First-principles data

Formula, Space group, Method, Ratio of bulk to shear moduli (K/G), Longitudinal wave velocity [km s⁻¹], Shear wave velocity [km s⁻¹], Mean acoustic wave velocity [km s⁻¹], Debye temperature θD [K], Minimum phonon thermal conductivity [W/m-K]
V2MoSiO6, "P1, #1", r2SCAN+U, 2.21, 8.13, 4.32, 4.83, 667, 2.0